Simulation summary

According to HSE, CsSb$_{2}$Cl$_{7}$ (space group Pnma, orthorhombic) has a calculated energy band gap of 4.34 eV.